Calculated properties

We ran PET-OMat-S (machine-learned potential) on Al₂Au₂Th (P4/nmm, tetragonal) ((110) plane strained biaxially by -1.5%) and found that its ΔE vs. the undeformed cell is 4.892 meV atom⁻¹ and its avg. in-plane stress (+ = tension) is -2.591 GPa. We ran DFT-PBE on ZnCdSeTe (R3m, rhombohedral) ((101̄0) plane strained biaxially by -2.4%) and found that its ΔE vs. the undeformed cell is 7.690 meV atom⁻¹ and its avg. in-plane stress (+ = tension) is -1.844 GPa. We ran DFT-r2SCAN on Sn₂NiCu₅ (Amm2, orthorhombic) ((010) plane strained biaxially by -2%) (remark: doubtful) and found that its ΔE vs. the undeformed cell is 5.028 meV atom⁻¹. We ran MEAM (force field) on Ni₆FeMn (P4/mmm, tetragonal) ((001) plane strained biaxially by -1.6%) and found that its ΔE vs. the undeformed cell is 4.708 meV atom⁻¹ and its avg. in-plane stress (+ = tension) is -4.297 GPa. When BiBaO₂Br (I4mm, tetragonal) (-1% uniaxial deformation along [110]) is calculated with PBEsol+D3(BJ), the ΔE vs. the undeformed cell is 0.760 meV atom⁻¹ and the uniaxial stress (tension positive) is -1.149 GPa. When Sc₃Y₂N₅ (C2/m, monoclinic) (+1.6% uniaxial deformation along [100]) is calculated with DFT-PBEsol, the ΔE vs. the undeformed cell is 3.320 meV atom⁻¹ and the uniaxial stress (tension positive) is 5.498 GPa. When NiPtGeSi (Pm, monoclinic) ((001) plane strained biaxially by +2.4%) is calculated with PET-MAD-S 1.6 (machine-learned potential), the ΔE vs. the undeformed cell is 10.89 meV atom⁻¹ and the avg. in-plane stress (+ = tension) is 4.847 GPa. We ran MACE-MPA-0 (machine-learned potential) on AgAu₂Co (Pmm2, orthorhombic) ((001) plane strained biaxially by +1.5%) and found that its ΔE vs. the undeformed cell is 3.341 meV atom⁻¹ and its avg. in-plane stress (+ = tension) is 2.154 GPa. When BiSn (Fm-3m) (-1% uniaxial strain along [110]) is calculated with DFT-PBE, the ΔE vs. the undeformed cell is 0.190 meV atom⁻¹ and the uniaxial stress (tension positive) is -0.181 GPa. We ran DFT-r2SCAN on a free-standing 2D crystal of tungsten disulfide (biaxial strain ε_∥ = +3%) and found that its ΔE vs. the undeformed cell is 28.98 meV atom⁻¹ and its average in-plane stress σ_2D (+ tensile, − compressive) is 5.147 N/m. When α-quartz silica (-1.2% uniaxial deformation along [0001]) is calculated with SevenNet-0+D3(BJ) (machine-learned potential), the ΔE vs. the undeformed cell is 0.543 meV atom⁻¹ and the uniaxial stress (tension positive) is -1.152 GPa. We ran PET-OMat-S (machine-learned potential) on MnP-type PdSi (Pnma) (+3% biaxial strain in the (010) plane) and found that its ΔE vs. the undeformed cell is 8.120 meV atom⁻¹ and its avg. in-plane stress (+ = tension) is 2.527 GPa. When B3 zinc oxide ((111) plane strained biaxially by +1%) is calculated with PET-MAD-S 1.6 (machine-learned potential), the ΔE vs. the undeformed cell is 1.690 meV atom⁻¹ and the avg. in-plane stress (+ = tension) is 2.394 GPa. We ran PET-OMAD-S (machine-learned potential) on niobium(V) oxide (Cmmm, orthorhombic) (+2% uniaxial deformation along [001]) and found that its ΔE vs. the undeformed cell is 10.19 meV atom⁻¹ and its uniaxial stress (tension positive) is 11.54 GPa. We ran PET-MAD-S 1.6 (machine-learned potential) on CuAuCsCl₃ (Ama2, orthorhombic) (+1.6% uniaxial deformation along [100]) and found that its ΔE vs. the undeformed cell is 0.605 meV atom⁻¹ and its uniaxial stress (tension positive) is 0.410 GPa. We ran DFT-PBEsol on In₂AlScO₆ (R3, rhombohedral) (under uniaxial strain of -4.5% in the [0001] direction, other dimensions fixed) and found that its ΔE vs. the undeformed cell is 18.92 meV atom⁻¹ and its uniaxial stress (tension positive) is -11.70 GPa.